Simulation summary

At the r2SCAN + one-dimensional multiphonon theory with HSE06 coupling level, a germanium substitutional on lanthanum in hexagonal La2O3 [P-3m1] (spin state with total moment 0 μB for defect charge +1 and 1 μB for defect charge 0) (remark: one charge is never the lowest (negative U); from an extrapolated curve; other routes probably dominate; such values missed their lab check badly, and real capture can be far faster) shows a direct nonradiative multiphonon electron capture cross section at T = 300 K, initial charge state +1 of 3.7e-16 cm². According to PBEsol ΔSCF on r2SCAN+rVV10 geometries, a surface N atom (bonded to 2 Si, and to Si of the adsorbate; 0.1 Å below the adsorbate-free surface's top heavy atom) beside reacted SiH(NMe2)3 (split into C6H18N3Si (on N and Si) and H (on N)) on clean β-Si3N4(0001) surface (surface coverage 0.67 nm⁻²) (remark: its lab check passed, but had no case like this; the surface is metastable, as it has a lower form; other products may be lower) has a binding energy Eb of the nitrogen 1s level with respect to the vacuum level of the surface without adsorbates (calibrated to one measured line) of 403.32 eV and a ΔBE(N 1s) vs. the substrate peak of 0.50 eV. At the HSE06 level, Re on Al's site in alpha-Al2O3 [R-3c] (charge +2, spin 1, about C1 symmetry, nucleus: O with 3 Al at 1.88 to 2.05 Å and 1 Re at 1.95 Å, 1.95 Å from the atom with the most spin) shows a ¹⁷O A-tensor eigenvalue of smallest magnitude of -7.00 MHz, a principal component of A(¹⁷O) with the second-largest magnitude of 7.42 MHz, a largest-magnitude principal value of the ¹⁷O hyperfine tensor of -10.1 MHz and a core correction A1c to the ¹⁷O Fermi-contact hyperfine coupling of 6.78 MHz. At the optB88-vdW on rev-vdW-DF2 geometries level, an ordered monolayer of the alkene C10H20 (Ge-H* + R-CH=CH2 → Ge-CH2CH2R*, R = octyl) on hydrogen-terminated germanium (111) surface with a single hydrogen atom on every outermost germanium atom (areal density 4.81 nm⁻², 2-molecule supercell) (remark: this kind of calculation missed its lab check; such changes were mostly too negative) shows a coating-induced vacuum level shift without band bending of -0.89 eV.